First-principles data

HISS predicts that V_Ga near the SiO2/GaN(1-100) interface (1.5 Å into the GaN from interface 2, at a site bonded to 4 N, Fermi level at the VBM of GaN, against α-Ga) (remark: one site in one model; not converged with the cell's size; a hybrid's energy for a metal is a doubtful reference; not checked against measurements) has a formation energy for a defect charge of -3 of 14.85 eV.
RPBE//rev-vdW-DF2 predicts that CH3CH2CHC on the (100) surface of rhodium (remark: the same calculation in rev-vdW-DF2 missed its lab check) has a reaction energy of formation from gaseous CH4 and gaseous H2 of 3.73 eV.
RPBE//rev-vdW-DF2 predicts that cyclo[CH2CH2CHCHCH] adsorbate on Al-terminated D023-ZrAl3(110) (remark: the same calculation in rev-vdW-DF2 missed its lab check) has a reaction energy of formation from gaseous CH4 and gaseous H2 of 5.62 eV.
hybrid DFT (HSE06) gives Ga on Si's site near the interface of pseudomorphic Si0.75Ge0.25 on Si(001) (2.0 Å into the Si from interface 1, at a site bonded to 4 Si, Fermi level at the VBM of Si0.75Ge0.25, against α-Ga and Si) (remark: one site in one model; a hybrid's energy for a metal is a doubtful reference; not checked against measurements) a formation energy for a defect charge of -1 of 0.85 eV.
DFT (r2SCAN) gives nitrogen vacancy near the interface of (1-100)-oriented GaN with Si3N4 (0.5 Å into the GaN from interface 2, at a site bonded to 3 Ga + 1 Si, Fermi level at the VBM of GaN, against N2 molecules) (remark: one site in one model; not checked against measurements) a formation energy for a defect charge of +1 of 2.59 eV, a formation energy for a defect charge of 0 of 4.36 eV, a formation energy for a defect charge of -1 of 6.27 eV, a formation energy for a defect charge of -2 of 9.78 eV and a formation energy for a defect charge of -3 of 13.24 eV.
HISS gives O_i in low-density a-InGaZnO4 (ρ = 5.53 g/cm³) (at a site where it rests at charge 0 as a peroxide ion, with O bonded to Zn at 2.00 Å, In at 2.16 Å, and O bonded to Zn at 2.06 Å, Zn at 2.11 Å, In at 2.28 Å, Fermi level at the conduction band minimum, against ½O2) (remark: a learned potential made the glass; not checked against measurements, and a related check on crystals missed; one site in one model) an energy of formation for charge state 0 of 0.60 eV.
rev-vdW-DF2 gives Ni(tmeda)(C2H5)Cl adsorbed on Al-terminated NiAl(100) (tmeda: tetramethylethylenediamine) (remark: this method missed its lab check; a bond is so stretched that an adsorbate may be little more than its pieces; a pose with a barely broken bond is lower; some starts fell apart, so it may be short-lived) a ΔE_form, energy zero set by solid Ni and CH4, NH3, HCl and H2 gases of 4.65 eV.
r2SCAN+rVV10//rev-vdW-DF2 predicts that incoming H atom adsorbed on Ru(0001) with 2.9 PF3 per nm² already on the surface (periodic surface cell of 1.02 square nanometres) (remark: the same calculation in rev-vdW-DF2 missed its lab check on clean surfaces) has a H2(g)-referenced formation energy of -0.67 eV and a change in adsorption energy relative to the clean surface (positive = weaker binding) of 0.06 eV.
DFT (r2SCAN) predicts that an O vacancy near the interface of HfO2 on Ge(001) (2.4 Å into the amorphous HfO2 from interface 1, the upper (001) face of Ge against HfO2, at a site bonded to 3 Hf, Fermi level at the VBM of Ge, against O2 molecules) (remark: one site in one model; a lower structure may be missing; not checked against measurements) has a formation energy for a defect charge of +2 of 2.89 eV.
optB88-vdW//rev-vdW-DF2 gives CH2CC on the (100) surface of iridium (remark: the same calculation in rev-vdW-DF2 missed its lab check) a reaction energy of formation from gaseous CH4 and gaseous H2 of 2.60 eV.
DFT (r2SCAN) predicts that amorphous gallium zinc oxide (Ga:Zn = 1:2 in atomic ratio) with interstitial oxygen (at a site where it rests at charge 0 as a peroxide ion, with O bonded to Ga at 1.97 Å, Zn at 2.29 Å, and O bonded to Zn at 2.05 Å, Ga at 2.11 Å, Zn at 2.21 Å, Fermi level at the conduction band minimum, against ½O2) (remark: a learned potential made the glass; not checked against measurements, and a related check on crystals missed; one site in one model) has an energy of formation for charge state 0 of 0.37 eV and an energy of formation for charge state -2 of -1.37 eV.
hybrid DFT (HSE06) predicts that an O vacancy near the interface of amorphous SiO2 on β-Ga2O3(010) (1.5 Å into the amorphous SiO2 from interface 1, at a site bonded to 2 Si, Fermi level at the VBM of β-Ga2O3, against O2 molecules) (remark: one site in one model; includes a wider rearrangement of the stack; not checked against measurements) has a formation energy for a defect charge of +2 of 1.45 eV and a formation energy for a defect charge of +1 of 4.41 eV.